Calculations on the band of the Si-N stretch of NH bonded to Hf and Si (one mode per cell) at the reacting site after the step N-H* + HfCl4 → N-HfCl3* + HCl on Si(100)-(2×1), with one NH2 and one H on each dimer, and every NH2 on the same side of the row (1.2 nm² cell) with DFT-PBEsol (remark: not checked against measurements; the product may have lower forms; rough, from few k-points) yield an infrared intensity (per cell, summed over both in-plane directions) of 170 km/mol.
With r2SCAN+rVV10, we obtain for the band of the bend of OH bonded to Si (the 3rd highest in wavenumber of 3 such; 3 modes per cell) at the reacting site before the step Hf-O-H* + HfCl4 → Hf-O-HfCl3* + HCl (earlier: HfCl4 binds at O-H and loses Cl as HCl, then H2O replaces the grafted group's Cl with OH, releasing HCl (three times)) on (101)-oriented alpha-cristobalite SiO<sub>2</sub> with 4.9 Q3 Si-OH surface sites per nm² (cell covering 1.6 square nanometres) (remark: not checked against measurements; less sure, as it couples to atoms that were held) an infrared intensity (per cell, field normal to the surface) of 45 km/mol.
Calculations on the band of the Si-N stretch of NH2 bonded to Si (mixed with the motion of the slab's own bonds; 2 modes per cell) at the reacting site before the step N-H* + SiMe2(NMe2)2 → N-SiMe(NMe2)2* + CH4 on β-Si<sub>3</sub>N<sub>4</sub>(0001) with 6.0 NH<sub>2</sub>/nm² and 6.0 NH/nm² (cell covering 1.5 square nanometres) with rev-vdW-DF2 (remark: not checked against measurements) yield an infrared intensity (per cell, field normal to the surface) of 39 km/mol.
Calculations on the band of the Hf-Cl stretch of Cl bonded to Hf (one mode per cell) at the reacting site after the step O-H* + O-HfCl3* → (O)2HfCl2* + HCl (earlier: HfCl4 binds at O-H and loses Cl as HCl) on hydroxylated α-Al<sub>2</sub>O<sub>3</sub>(0001) surface with 15.3 bridging OH groups per nm² (cell covering 1.4 square nanometres) with r2SCAN+rVV10 (remark: not checked against measurements; the product may have lower forms; less sure, as it couples to atoms that were held) yield an infrared intensity (per cell, field normal to the surface) of 12 km/mol.
With DFT-PBEsol, we obtain for the band of the Hf-Cl stretch of Cl bonded to Hf (mixed with the skeletal bend at Hf bonded to seven O; 2 modes per cell) at the reacting site after the step O-HfCl3* + H2O → O-HfCl2(OH)* + HCl (earlier: HfCl4 binds at O-H and loses Cl as HCl) on hydroxylated monoclinic HfO2(-111), with 2.3 terminal OH and 2.3 bridging OH per nm² (1.3 nm² cell) (remark: not checked against measurements; the product may have lower forms; less sure, as it couples to atoms that were held; rough, from few k-points) an infrared intensity (per cell, summed over both in-plane directions) of 29 km/mol.
Calculations on the band of the N-H stretch of hydrogen-bonded NH bonded to three Al (one mode per cell) at the reacting site after the step N-H* + Hf(NEtMe)4 → N-Hf(NEtMe)3* + HNEtMe on saturated AlN(10-10) with one Al–NH<sub>2</sub> bond per topmost Al and one N–H bond per topmost N (cell covering 0.9 square nanometres) with DFT-PBEsol (remark: not checked against measurements; the product may have lower forms; rough, from few k-points) yield an infrared intensity (per cell, summed over both in-plane directions) of 480 km/mol.
With DFT-PBEsol, we obtain for the band of the antisymmetric deformation of CH3 bonded to C (2 modes per cell) at the reacting site after the step EtSH → SEt* + H* (EtSH dissociates at a bond to H) on bare Cu(111) (0.9 nm² cell) (remark: not checked against measurements; the product may have lower forms) an infrared intensity (per cell, field normal to the surface) of 8.6 km/mol.